Formula  Case  Functional  Remark  Log10 of the desorption rate constant in s⁻¹ (200 °C)  Log10 of the desorption rate constant in s⁻¹ (300 °C)  Log10 of the desorption rate constant in s⁻¹ (400 °C)
Ir(Me-amd)(CO)2 adsorbed on Si-terminated IrSi(011) (axes b < a < c)  Me-amd: N,N'-dimethylacetamidinate  detailed balance with unit sticking on RPBE//rev-vdW-DF2  the same calculation in rev-vdW-DF2 missed its lab check on binding energies  6.7  9.2  11.0
CH3NH2 adsorbed on the Cu (111) facet  -  detailed balance with unit sticking on r²SCAN+rVV10//rev-vdW-DF2  the same calculation in rev-vdW-DF2 missed its lab check on binding energies  6.5  8.1  9.2
Al(CH2CHCH2)I2 on the Al/Co-terminated (110) surface of CoAl  -  detailed balance with unit sticking on optB88-vdW//rev-vdW-DF2  the same calculation in rev-vdW-DF2 missed its lab check on binding energies; an adsorbate has partly split; close to its periodic image, so may depend on the cell's size; some starts fell apart, so it may be short-lived  -15.1  -9.0  -4.8
Mo(PhEt)2 adsorbed on Mo(321)  PhEt: ethylbenzene  detailed balance with unit sticking on rev-vdW-DF2  this method missed its lab check on binding energies  -44.2  -33.4  -25.8
AlBrCl2 on Al-terminated Al3Ti(110)  -  detailed balance with unit sticking on optB88-vdW//rev-vdW-DF2  the same calculation in rev-vdW-DF2 missed its lab check on binding energies  -4.5  -0.8  1.8
cyclic surface species [CH(SiI3)CHCHCHCH] on the Si termination of Mo3Si(110)  -  detailed balance with unit sticking on optB88-vdW//rev-vdW-DF2  the same calculation in rev-vdW-DF2 missed its lab check on binding energies  -6.1  -1.9  1.1
CH3 adsorbed on Si-terminated hexagonal MoSi2(10-11)  -  detailed balance with unit sticking on optB88-vdW//rev-vdW-DF2  the same calculation in rev-vdW-DF2 missed its lab check on binding energies  -8.3  -4.1  -1.1
SiH3CH2CHCH2 adsorbed on the (010) surface of NiSi with mixed Ni/Si termination (lattice parameters b < a < c)  -  detailed balance with unit sticking on optB88-vdW//rev-vdW-DF2  the same calculation in rev-vdW-DF2 missed its lab check on binding energies  -6.5  -1.9  1.3